First-principles data

| Crystal | Space group | System | Theory | Result |
|---|---|---|---|---|
| monoclinic YSc₂N₃ | C2/m | Si(N) (site 1 of 2), 1-in-15 replacement | MACE-MPA-0 (machine-learned potential) | energy of substitution 5.31 eV |
| ZrSi | - | (010)-oriented film, ~8 Å thick | GGA-PBEsol | WF 3.60 eV |
| Mn2SbPSe6 | R3 | sheet, 2 layers | GGA-PBEsol | magnetization M 0.80 μB per atom |
| rhombohedral ordered KCl₀.₅Br₀.₅ | R3̄m | (112̄0) face, 4.6 Å thick film | GGA-PBE | surface energy γ 0.20 J m⁻² |
| HfZrO4 | Pmmn | (010) surface, 3.6 Å film | r²SCAN | electron affinity 2.25 eV |
| 2H-Si₀.₅Ge₀.₅ | - | - | GGA-PBEsol | formation energy from the elements 0.04 eV/atom |
| orthorhombic TiPtSi₂ | Pmn2₁ | Ta(Ti), doped with 12.5% tantalum | GGA-PBE | electronic DOS in a window of about ±0.4 eV centered on the Fermi energy 0.425 states/eV per atom |
| cubic CsHg₂ | Fd3̄m | Rb(Cs), 1-in-8 replacement | r²SCAN | length of lattice vector a 9.498 Å; mean dopant–neighbour distance over the 16 closest atoms 3.921 Å; ΔV_atom/V_atom -1.052 % |